| compound | symmetry | theory | remark | Θ<sub>D</sub> (elastic) [K] |
|---|---|---|---|---|
| ordered Sn<sub>3.5</sub>Ge<sub>1.5</sub>Pb | P3m1 | DFT-PBEsol | - | 189.2 |
| post-perovskite MgGeO<sub>3</sub> | - | DFT-PBEsol | - | 583.7 |
| Fr<sub>2</sub>CsK<sub>3</sub>Cl<sub>6</sub> | C2/m | DFT-PBEsol | - | 149.4 |
| Sc<sub>2</sub>Co<sub>5</sub>IrB<sub>4</sub> | Cmmm | PET-OMat-S (machine-learned potential) | - | 566.8 |
| Rh<sub>2</sub>ZnGa | P4/mmm | hybrid DFT (HSE06) | - | 421.2 |
| W<sub>5</sub>Ta<sub>4</sub> | C2/m | DFT-PBEsol | - | 316.7 |
| LaInF<sub>4</sub> | C2/c | DFT-PBEsol | - | 176.4 |
| RuIr<sub>2</sub>Ag | P3m1 | hybrid DFT (HSE06) | - | 321.3 |
| VNb2C2 | Immm | DFT-PBEsol | - | 622.9 |
| Sc<sub>4</sub>S<sub>3</sub>O<sub>5</sub> | Cm | DFT-PBEsol | - | 365.6 |
| CuGaAl | F-43m | DFT-PBEsol | - | 384.2 |
| CaPt<sub>3</sub>Al<sub>2</sub> | P6/mmm | DFT-PBEsol | - | 349.7 |
| BaSrBiF | P4/nmm | DFT-PBEsol | - | 152.6 |
| Ca<sub>6</sub>SSe<sub>5</sub> | C2/m | PET-OMat-S+D3(BJ) (machine-learned potential) | - | 354.4 |
| ordered W<sub>0.5</sub>Mo<sub>0.5</sub>Pt | P4/mmm | SOGGA | - | 404.0 |
| NaLiBe<sub>2</sub>Sb<sub>2</sub> | P-3m1 | DFT-PBEsol | - | 304.5 |
| monoclinic LuY2La3Sb3As3 | #8 | DFT-PBEsol | - | 260.7 |
| TiCr3N4 | Pm-3m | MACE-MPA-0 (machine-learned potential) | not the ground state | 572.5 |
| Sr<sub>2</sub>PdAl<sub>3</sub> | P-6m2 | DFT-PBEsol | - | 270.3 |
| CaZnSiTe<sub>4</sub> | I-4 | AM05 | - | 148.1 |
| AgCu<sub>2</sub>Al | P-6m2 | DFT (r2SCAN) | - | 354.5 |
| K<sub>2</sub>TeCl<sub>4</sub>I<sub>2</sub> | I4/m | DFT-PBEsol | - | 118.5 |
| L12 Co<sub>3</sub>Pt | - | AM05 | - | 437.2 |
| BePbSn<sub>2</sub>Te<sub>4</sub> | P2/m | DFT-PBEsol | - | 201.2 |